Computed values

Task: estimate the DFT-r2SCAN result for La3YPtCu3 in Pmm2.
Answer: transverse speed of sound in a polycrystal 1.316 km/s and elastic Debye temperature 152.9 K

Task: estimate the PET-MAD-S 1.6 (machine-learned potential) result for the (11-20) surface of CsSrSbBr6 in P312 (11.4 Å film).
Answer: surface energy 0.16 J/m2

Q: What does DFT-r2SCAN give for Al substituting for In (Al_In) in AgInSe2 in R-3m, rhombohedral (1 in 7)?
A: The lattice constant a is 3.932 Å, the lattice constant c is 19.93 Å, the mean distance from the doped site to its 6 nearest neighbours is 2.617 Å and the change in volume per atom is -1.458 %.

Q: What does DFT (LDA) give for HgGa2S2Se2 in C2, monoclinic (remark: doubtful: it includes the strain energy of another functional's geometry)?
A: The formation energy is -0.60 eV/atom.

Q: What does TM give for MoPt2Si3 in Pmc21?
A: The density of states within about 0.4 eV of the Fermi level is 0.210 states/eV per atom.

Task: estimate the DFT-r2SCAN result for the (10-10) facet of La3IrNi2Sn3 in P-62m, hexagonal (6.4 Å film).
Answer: surface energy 1.15 J/m2

Task: estimate the WC result for a neutral Al vacancy (site 2 of 3) in Al3B2N5 in R3m (40-atom cell, from the pure elements) (remark: doubtful: it includes the strain energy of another functional's geometry).
Answer: formation energy 7.99 eV

Q: What does HISS give for Li2PbF6 in R3 (remark: doubtful)?
A: The computed widest gap near the Fermi level is 6.462 eV.

Task: estimate the DFT-r2SCAN result for the (110) surface of TaFe4Al3 in P4/mmm (10.3 Å film) (remark: doubtful).
Answer: computed band gap 0.00 eV

Task: estimate the DFT-PBEsol result for Hf substituting for Zr (Hf_Zr) (site 2 of 2) in Zr4InC2Se in P-6m2, hexagonal (1 in 16).
Answer: density of states within about 0.4 eV of the Fermi level 0.254 states/eV per atom

Task: estimate the DFT (LDA) result for a thin film exposing the (100) face of Mn2AlSi (about 8 Å thick (on the ordered crystal's own axes), with In for the outermost Al).
Answer: computed band gap 0.00 eV

Task: estimate the DFT-r2SCAN result for Ti5NbTa2C6 in Amm2, orthorhombic.
Answer: density of states within about 0.4 eV of the Fermi level 0.309 states/eV per atom and energy of mixing from Ti3TaC3 and Nb3TaC3 in the Cmcm structure -15.53 meV/atom

Task: estimate the DFT-r2SCAN result for the (001) surface of Zr2N2O in C2/m (13.4 Å film).
Answer: mean distance to the nearest neighbour 2.087 Å, distance between the film's outermost nuclei 13.05 Å and shortest distance between two atoms 1.914 Å

Task: estimate the PBEsol+D3(BJ) result for Sb substituting for Mg (Sb_Mg) in Ca2MgS3 in P-3m1, trigonal (1 in 4) (remark: doubtful: it includes the strain energy of another functional's geometry).
Answer: substitution energy 4.24 eV

Q: What does vdW-DF3-opt1 give for Nb substituting for vanadium (Nb_V) in NaCaVO4 in Cmcm, orthorhombic (1 in 4)?
A: The substitution energy is -0.12 eV.

Task: estimate the DFT-r2SCAN result for V5Al3 in C2/m, monoclinic.
Answer: lattice constant a 5.200 Å, lattice constant b 5.200 Å and lattice constant c 8.629 Å

Q: What does r²SCAN+rVV10+SOC give for Pt substituting for Pd (Pt_Pd) in CaPdRuGe2 in I-4m2, tetragonal (1 in 5)?
A: The substitution energy is -0.29 eV.

Task: estimate the PET-OMAD-S+D3(BJ) (machine-learned potential) result for Cd4Se2STe in Cm.
Answer: transverse speed of sound in a polycrystal 1.530 km/s and elastic Debye temperature 170.0 K

Q: What does DFT-HSE06 give for the (001) facet of CrPd3Au in C2/c, monoclinic (9.0 Å film) (remark: not the ground state)?
A: The density of states within about 0.2 eV of the Fermi level is 0.253 states/eV per atom, the spin polarisation near the Fermi level is 18.38 % and the largest spin moment on one atom is 3.780 μB.

Q: What does DFT-r2SCAN give for a (010) film of Ca2AlSi (about 11 Å thick (on the ordered crystal's own axes), with Zr for the outermost Ca)?
A: The work function is 4.07 eV.

Task: estimate the DFT-HSE06 result for a neutral vacancy on the La sublattice (V_La) in LaRuCoB2 in I-4m2, tetragonal (25-atom cell).
Answer: density of states within about 0.4 eV of the Fermi level 0.330 states/eV per atom

Task: estimate the DFT-PBEsol result for the (100) facet of LaCoBN in P4/nmm, tetragonal (5.5 Å film).
Answer: density of states within about 0.2 eV of the Fermi level 0.514 states/eV per atom

Q: What does HSEsol give for NaBaGaF6 in P312, trigonal?
A: The computed widest gap near the Fermi level is 8.366 eV and the computed gap between filled and empty levels is 8.366 eV.

Task: estimate the GW (G0W0@r²SCAN) result for Mg3BN3 in P63/mmc.
Answer: computed widest gap near the Fermi level 2.823 eV and computed gap between filled and empty levels 2.823 eV

Q: What does DFT-PBEsol give for a neutral In vacancy (next to 4 P) in In3Ga4P3As4 in R3m (42-atom cell, from the pure elements) (remark: doubtful: it relaxed to a cell whose proportions differ from the given one's by over 8%)?
A: The formation energy is 3.72 eV.

Q: What does HSEsol give for Sb substituting for Se (next to 1 Sn and 2 V) in VSnS2Se2 in Cm (1 in 12)?
A: The net spin moment of the cell is 9.327 μB and the largest spin moment on one atom is 1.827 μB.

Task: estimate the DFT-PBEsol result for YScFe2CGe2 in Cm, monoclinic.
Answer: lowest optical phonon at the zone centre (negative if imaginary) 125.8 cm⁻¹

Task: estimate the DFT-r2SCAN result for TaRuRhGa in I-4m2.
Answer: formation energy -0.63 eV/atom

Task: estimate the RS-DDH result for a neutral vacancy on the Te sublattice (V_Te) in RhTe6Cl3 in R-3c, rhombohedral (40-atom cell).
Answer: computed widest gap near the Fermi level 1.568 eV and computed gap between filled and empty levels 1.568 eV

Q: What does DFT-HSE06 give for the (110) facet of Sc4ZrZn in P4/mmm, tetragonal (9.1 Å film)?
A: The density of states within about 0.2 eV of the Fermi level is 0.844 states/eV per atom.

Task: estimate the DFT-PBEsol result for Ga substituting for Zn (Ga_Zn) in Cs2ZnPo2 in C2/c, monoclinic (1 in 6) (remark: doubtful: the moment doesn't fit the electron count, so bands are partly filled on this k-mesh).
Answer: net spin moment of the cell 0.894 μB and largest spin moment on one atom 0.154 μB

Q: What does DFT-r2SCAN give for BaMg2Sb2 in C2/c, monoclinic?
A: The computed widest gap near the Fermi level is 1.479 eV and the computed gap between filled and empty levels is 1.479 eV.